Calculated properties

Task: estimate the a learned potential, on a structure that the potential relaxed and DFT didn't result for Nd2NiIn (Cmcm).
Answer: volume by a learned potential, on a structure that it relaxed and DFT didn't 24.51 Å³ per atom, formation energy by a learned potential, on a structure that it relaxed and DFT didn't -0.445 eV per atom and energy above rivals by a learned potential, on a structure that it relaxed and DFT didn't 45 meV per atom